When C_i at the bcc Mo Σ33 (-2 -13 5)/(-3 -3 2) asymmetric boundary (33.6°) (MLIP stability rank 32/76 (rank 1 most stable), solute coverage 0.72 atoms/nm²) is calculated with GGA-PBEsol (remark: not checked against measurements), the segregation energy, E_seg = E(segregated) − E(most stable site in bulk Mo) is -1.18 eV.